First-principles data

With r2SCAN on HSE06 geometries, we obtain for Al on Sn's site next to Nb on Sn's site in rutile SnO2 (P42/mnm) (charge +1, spin 1/2, about Cs symmetry, nucleus: Sn with 6 O at 2.05 to 2.10 Å, 4.63 Å from the atom with the most spin, mean of 2 alike) a ∫(ρ↑ − ρ↓) dV over the atom's Voronoi cell of -0.001 electrons.
With r2SCAN+rVV10, we obtain for an O atom (in a molecule with no bond to the surface; bonded to C; accepting an H bond from N) of intact adsorbed tBuCOOH on (0001) face of beta-Si3N4 bearing 6.0 NH2 and 6.0 NH species per square nanometre (adsorbed at a surface density of 0.67 × 10¹⁴ per cm²) a d_O-C of 1.22 Å, a d(H···A) of the H-bond accepted from N of 2.14 Å and a height above the topmost non-hydrogen atom of the adsorbate-free surface of 2.3 Å.
Calculations on an O atom (bonded to 4 Zn; 3.32 Å from the defect) at an O vacancy with one H 2.8 Å away (charge -1; as H on metal; the missing O was bonded to 3 Ga; the metals nearest to the vacant site are Ga at 1.5 Å, Ga at 1.6 Å, Ga at 2.5 Å, Zn at 3.3 Å and Zn at 3.7 Å) in amorphous gallium zinc oxide with an atomic Ga:Zn ratio of 1:2 with r²SCAN (remark: such values missed their lab check; a learned potential made the glass; metals trap two of the electrons, and in HSE06 such forms are almost never as stable as charge +1) yield a ¹⁷O quadrupole coupling C_Q (eQV_zz/h) of -1.50 MHz and an asymmetry parameter η of the electric field gradient tensor of 0.81.
With GGA-PBEsol, we obtain for a single Ru adatom on hydroxylated monoclinic HfO2(-111), with 2.3 terminal OH and 2.3 bridging OH per nm² (unreacted on the surface) (remark: the same calculation in r2SCAN+rVV10 missed its lab check; the intact adatom is only metastable) an Eb = E_slab + E_atom − E_slab+atom of 3.20 eV.
Calculations on a Ga–Ga defect pair (Ga_Si–Ga_Si) in alpha-quartz SiO2 (P3_221) (charge -1, spin 1/2, about C1 symmetry, nucleus: O with 2 Ga at 1.90 to 1.92 Å, with the most spin) with HSE yield a p-projected spin magnetization within the atom's PAW sphere of 0.737 electrons.
Calculations on Al3Sc (Pm-3m) (L12 structure, in compression along [111], other stresses relaxed) with r²SCAN (remark: past the first instability in r2SCAN) yield a smallest aluminum–scandium separation at maximum stress between atoms that were neighbours at zero strain of 2.63 Å, a largest separation of initially neighbouring aluminum and scandium atoms at the highest stress reached of 3.12 Å, a shortest Al–Al bond length at peak stress among bonds present in the unstrained crystal of 2.63 Å and a length of the longest original Al–Al bond at the stress maximum of 3.12 Å.
Calculations on the reaction SiH2Cl2* → SiHCl2* + H* on Co/Si-terminated CoSi(100) precovered with 4.3 PF3 per nm² (1.17 nm² cell) with harmonic transition-state theory on r2SCAN+rVV10//rev-vdW-DF2 (remark: the same calculation in rev-vdW-DF2 missed its lab check on clean surfaces' barriers; the slab's lower magnetic state isn't used) yield a lg(k_fwd/s⁻¹) at 200 °C of 12.3, a lg(k_fwd/s⁻¹) at 300 °C of 12.5, a lg(k_fwd/s⁻¹) at 400 °C of 12.6, a log10 of the backward rate constant in site⁻¹ s⁻¹ at 300 °C and unit coverages of 11.1 and a log10 γ (reaction probability per gas-phase collision with the surface, no blocking by the layer, 300 °C) of 0.0.
Calculations on a metal with a share of the trapped electrons at interstitial H (charge -1; with two electrons trapped on metals) in amorphous oxide with a metal composition of In:Ga:Zn = 3:2:1 with r²SCAN (remark: such values missed their lab check, which had only other elements; a learned potential made the glass; most sites may ionize in a larger cell; some sites include a lasting rearrangement of the glass; most sites are probably less stable than at charge +1) yield a mean magnitude of the ¹¹⁵In quadrupolar coupling constant C_Q over the 11 sites coordinated by 5 O of 205 MHz.
With optB86b-vdW on r2SCAN geometries, we obtain for a Cu interstitial defect in Mo3Si (Pm-3n) (remark: not checked against measurements) an E_sol(Cu) vs. bulk Cu of 5.80 eV.
With RPBE on rescaled r2SCAN geometries, we obtain for a free-standing 0.95 nm diameter [110] nanowire of Al2Sc (Fd-3m) (21 atoms per repeat, as Al14Sc7, 300 K, current along the wire) (remark: not checked against measurements) a conductance in the ballistic limit of 2.80 G₀, a ballistic conductance per unit cross-sectional area of 0.300 ×10¹⁵ S/m², a ratio of ballistic conductance per cross-sectional area to that of the bulk of 0.563, a relative conductivity σ/σ_bulk (constant-τ approximation, same τ for both) of 0.247 and a G↑/(G↑ + G↓) in the ballistic limit (↑ = majority spin) of 57 %.
Calculations on a Ge–Be defect pair (Ge_C–Be_C) in C (Fd-3m) (lowest-energy configuration for each charge state) with HSE yield a (0/-1) charge transition level above the VBM at -1.5% hydrostatic volume change of 3.797 eV, a (0/-1) charge transition level above the VBM at +1.5% hydrostatic volume change of 3.609 eV, an Ev-referenced 0/-1 charge-state transition energy at -2% biaxial strain in the (001) plane, most favourable orientation of 3.796 eV, an Ev-referenced 0/-1 charge-state transition energy at +2% biaxial strain in the (001) plane, most favourable orientation of 3.250 eV, an ε(0/-1) − E_VBM for the lowest-energy orientation under [110] uniaxial stress at -1% strain of 3.763 eV and an ε(0/-1) − E_VBM for the lowest-energy orientation under [110] uniaxial stress at +1% strain of 3.636 eV.
Calculations on the aqueous reaction between the HF2⁻ anion and SiH(SiH3)F-H (a cluster analogue of silicon) that breaks the Si–H bond (explicit solvation by 3 further H2O, 1 mol dm⁻³ etchant, by an associative mechanism) with r2SCAN-D4/SMD//B3LYP-D4 (remark: this method missed its lab check; the change with temperature is unreliable) yield a log10(k_Eyring/s⁻¹) per bond at 80 °C with 1 mol/L etchant of 5.8.
With rev-vdW-DF2, we obtain for CH3O(ads) → CH3(ads) + O(ads) on CoSi2(110) with mixed Co/Si termination a transition-state C–O bond length for the bond being broken of 2.34 Å, a ν_imag of the transition state (magnitude, slab frozen) of 172 cm^-1, a Bader charge on the adsorbate in the transition state (net) of -1.38 e and a ZPE correction to the forward barrier of -0.16 eV.
Calculations on an O–Be defect pair (O_P–Be_In) in ZB InP (charge 0, C3v symmetry, atom: the defect's Be, with 3 P as neighbours) with r²SCAN yield a largest principal self-force constant with all other atoms frozen of 8.77 eV/Å², an on-site IFC (intermediate axis, other atoms fixed) of 8.77 eV/Å² and an on-site IFC (softest axis, other atoms fixed) of 3.29 eV/Å².
Calculations on surface reaction SiH3CH3* → CH3* + SiH3* over Si-terminated tetragonal MoSi2(112) pre-covered by 4.0 adsorbed N(CH3)2 per square nanometre (1.24 nm² surface supercell) with harmonic transition-state theory on rev-vdW-DF2 (remark: this method missed its lab check on clean surfaces' barriers; an adsorbed state may be short-lived; the barrier may be too low, as DFT didn't follow the whole path) yield a log10 of the backward rate constant in site⁻¹ s⁻¹ at 300 °C and unit coverages of -3.2.
Calculations on an O atom (neighbours In at 2.07 Å (which has 5 O), In at 2.09 Å (5 O), In at 2.12 Å (5 O)) in amorphous In-Zn oxide (In:Zn = 5:1) (defect-free, quenched sample 7, 1 eV broadening, energy scale calibrated to ZnO's measured peak) with r2SCAN with a full core hole (remark: not checked against measurements; a learned potential made the glass) yield a cross section at the 1st of 3 maxima in the O K-edge NEXAFS spectrum of 0.75 Mb, an O K-edge XAS peak cross-section (peak 2 of 3) of 0.85 Mb and an O K-edge NEXAFS cross section at the 3rd of 3 maxima of 0.95 Mb.
Calculations on the tetragonal (P42/nmc) phase of Hf0.25Zr0.75O2 doped with Ga on 12.5% of cation sites, with 3.12% of the O sites vacant for charge compensation (zero external stress, random alloy modelled by one Zr21Hf7Ga4O62 SQS) with HSE (remark: the same calculation in r2SCAN+rVV10 missed its lab check; the tetragonal cell is distorted, and is tetragonal only on average) yield a mean static dielectric constant at fixed strain of 26.3, a lowest principal static dielectric constant at constant strain of 22.3, an intermediate principal value of the clamped static dielectric tensor of 27.3 and a greatest principal value of the static relative permittivity tensor at zero strain change of 29.4.
With harmonic transition-state theory on RPBE//rev-vdW-DF2, we obtain for the surface reaction CHCCCHO* + O* ⟶ CHCCCO* + OH* on the Ir(100) slab a log10(kf/s⁻¹) at 200 °C, per site at unit coverages of 6.4, a log10(kf/s⁻¹) at 300 °C, per site at unit coverages of 7.7, a log10(kf/s⁻¹) at 400 °C, per site at unit coverages of 8.7 and a log10 of the backward rate constant in site⁻¹ s⁻¹ at 300 °C and unit coverages of 2.7.
Calculations on (0001)-oriented wurtzite-type Al0.75Y0.25N between Zr(0001) electrodes at zero bias (d = 8 cation planes, chain-ordered alloy, hcp Zr electrode strained to the film, single polar domain, plane numbering starting from the interface P points away from) with r2SCAN+rVV10 (remark: not checked against measurements; an interface reacted) yield a polar cation–anion off-centring along the film normal in cation layer 1 of 2.15 Å, a polar cation–anion off-centring along the film normal in cation layer 2 of 0.60 Å, a polar cation–anion off-centring along the film normal in cation layer 3 of 0.59 Å, a polar cation–anion off-centring along the film normal in cation layer 4 of 0.59 Å, a polar cation–anion off-centring along the film normal in cation layer 5 of 0.59 Å and a polar cation–anion off-centring along the film normal in cation layer 6 of 0.61 Å.
Calculations on randomly distributed substitutional In on Ru sites in RuAl (Pm-3m) (concentration 24% on the ruthenium sublattice, 11.8 per 100 sites overall) with GGA-PBEsol yield a smallest nearest-neighbour separation between indium atoms of 2.85 Å, a closest In···Ru contact of 2.76 Å, a closest In···Al contact of 2.62 Å, a smallest nearest-neighbour separation between ruthenium atoms of 2.92 Å, a closest Ru···Al contact of 2.40 Å and a smallest nearest-neighbour separation between aluminum atoms of 2.57 Å.
Calculations on an O atom (bonded to 4 In; 3.15 Å from the defect) at an O vacancy holding one H (charge -1; as H on metal; the missing O was bonded to 3 In; nearest metals In at 1.8 Å, In at 2.1 Å, In at 2.7 Å, In at 3.5 Å and In at 3.6 Å) in amorphous In-Zn oxide (In:Zn = 2:1) with HSE06 on r2SCAN geometries (remark: such values missed their lab check; a learned potential made the glass; it may ionize in a larger cell; metals trap two of the electrons, and in HSE06 such forms are almost never as stable as charge +1) yield a ¹⁷O quadrupole coupling C_Q (eQV_zz/h) of 3.53 MHz.
With PBE0-D3(BJ)//ωB97X-D3(BJ), we obtain for the gas-phase ion-pair formation e⁻ + Ni(vtms)(CO)3 → Ni(vtms)(CO)2⁻ + CO⁺ + e⁻ (vtms: vinyltrimethylsilane) (remark: not checked against measurements; the double hybrid and the other functionals disagree) a 0 K thermochemical threshold energy of 14.06 eV.
Calculations on interstitial P (P_i) diffusion in Ti2AlC (P6_3/mmc) ((001) in-plane, fastest direction overall, P2 gas at 1 bar, extrapolated from infinite dilution assuming no compound forms) with RPBE + harmonic transition-state theory on rescaled r2SCAN geometries and vibrations (remark: not checked against measurements; beyond the dilute limit, so only a formal value) yield a log₁₀[Φ/(atoms m⁻¹ s⁻¹)] at 100 °C of 25.1, a log₁₀[Φ/(atoms m⁻¹ s⁻¹)] at 400 °C of 21.8 and a log₁₀[Φ/(atoms m⁻¹ s⁻¹)] at 800 °C of 20.4.
Calculations on the aqueous cleavage of the Si-O bond of SiF3-OSi(OH)F2 (a cluster model of SiO2) by HF2⁻ (3 further explicit waters, etchant at 1 mol/L, associative path) with ωB97M-V/SMD//B3LYP-D4 (remark: this method missed its lab check) yield an activation free energy at 25 °C (largest rise from the reactants or any earlier minimum, on or off the pathway) of 25.6 kJ/mol and a log10(k_Eyring/s⁻¹) per bond at 25 °C with 1 mol/L etchant of 8.3.
With HSE, we obtain for Re incorporated on the Zr sublattice in HfZrO4 (Cmmm) (remark: spin-orbit coupling matters here, and is left out; less sure for a partly filled d or f shell; the host's gap may be too narrow) an acceptor ionization energy (-/0) of 4.38 eV, a (-/0) charge transition level below the CBM of 0.98 eV, a (2-/-) charge transition level above the VBM of 4.93 eV and a (2-/-) charge transition level below the CBM of 0.43 eV.
Calculations on a Hf–Hf defect pair (Hf_La–Hf_La) in hexagonal La2O3 (P-3m1) (charge +1, spin 1/2, about C1 symmetry, nucleus: O with 1 Hf at 2.05 Å and 3 La at 2.39 to 2.46 Å, 2.05 Å from the atom with the most spin, mean of 2 alike) with DD-PBE0 on HSE06 geometries (remark: this charge is never the stable one) yield an isotropic hyperfine interaction with the oxygen-17 nucleus of -4.04 MHz, an A_dip(¹⁷O) (A∥ = A_iso + 2A_dip) of -4.45 MHz and a ∫(ρ↑ − ρ↓) dV over the atom's Voronoi cell of 0.068 electrons.
Calculations on the reaction C2H4* → 2 CH2* on Si-terminated PtSi(011) (axes b < a < c) precovered with 15.8 Si per nm² (1.58 nm² surface supercell) with harmonic transition-state theory on rev-vdW-DF2 (remark: this method missed its lab check on clean surfaces' barriers; the barrier may be too high, as the path starts above the reactants' lowest state; the surface itself rearranges; the search may have missed a lower arrangement of the layer) yield a log10 of the backward rate constant in site⁻¹ s⁻¹ at 300 °C and unit coverages of -6.7 and a log10 of the reactive uptake coefficient per gas-surface collision at T = 300 °C of -8.8.
Calculations on Hg incorporated on the Ti sublattice in tetragonal SrTiO3 (I4/mcm) (spin magnetic moments of 1 and 0 μB in charge states -1 and -2, respectively) with DD-r2SCAN (remark: one charge is never the lowest (negative U); depends on the cell's size; may include a distortion of the host itself) yield a (2-/-) charge transition level above the VBM of 1.22 eV and a (2-/-) charge transition level below the CBM of 2.53 eV.
Calculations on a gain peak (mostly the antisymmetric deformation of CH3 bonded to Si; the lower in wavenumber of 2 such) in the infrared difference spectrum (after less before, reacting groups only, field normal to the surface, 20 cm-1 line width) of the step SiMe3Cl → SiMe3* + Cl* on bare (100) surface of TiN (1.2 nm² supercell) with r2SCAN+rVV10 (remark: such values missed their lab check in r2SCAN+rVV10; the product may have lower forms) yield a harmonic frequency of 1433 cm^-1.
Calculations on a Ti–Ga defect pair (Ti_Mg–Ga_Mg) in MgO (Fm-3m) (charge 0, spin 1/2, about C2v symmetry, nucleus: O with 4 Mg at 1.90 to 2.15 Å and 1 Ti at 2.05 Å, 2.05 Å from the atom with the most spin, mean of 2 alike) with r2SCAN on HSE06 geometries (remark: this charge is never the stable one; in a test radical the isotropic part was over 25% off the all-electron value) yield an isotropic hyperfine interaction with the oxygen-17 nucleus of 15.8 MHz and an A_dip(¹⁷O) (A∥ = A_iso + 2A_dip) of 3.21 MHz.
With r2SCAN with half a core hole, we obtain for an O atom (neighbours Ga at 1.79 Å (which has 4 O), Ga at 1.87 Å (4 O), Ga at 2.08 Å (5 O)) in amorphous indium gallium oxide with an atomic In:Ga ratio of 1:2 (sample 4, generated by quenching, no defect introduced, smeared by 1 eV, energy axis anchored to the peak position measured for ZnO) (remark: such values missed their lab check; a learned potential made the glass) a photon energy at which the O K-edge absorption cross section first reaches 0.25 Mb of 532.64 eV, an absorption-weighted mean photon energy ⟨E⟩ at the O K edge from 528 to 548 eV of 539.61 eV, an oxygen K-edge absorption peak energy (1st of 3 peaks) of 536.1 eV, a position of the 2nd of 3 oxygen K-edge absorption peaks of 540.1 eV and an oxygen K-edge NEXAFS peak position (3rd peak out of 3) of 544.0 eV.
With HSEsol, we obtain for a vacancy–La defect pair (V_Ca–La_Ca) in fluorite CaF2 (lowest-energy configuration for each charge state) (remark: not checked against measurements) a relaxation volume at charge -1, Fermi level at the top of the valence band of 20.5 Å³, a V_rel (q = -1, EF = CBM) of 9.4 Å³, a (dE_f/dε_∥)_min over orientations, (001) biaxial strain, tension positive, q = -1, EF = E_VBM of -176 meV/%, a (dE_f/dε_∥)_max over orientations, (001) biaxial strain, tension positive, q = -1, EF = E_VBM of -150 meV/%, a lowest slope of formation energy vs. tensile strain among defect orientations, uniaxial stress along [110], charge -1, Fermi level at the valence band maximum of -47 meV/% and a formation energy change per unit tensile strain under [110] uniaxial stress, highest value over orientations, q = -1, EF at the valence band maximum of -33 meV/%.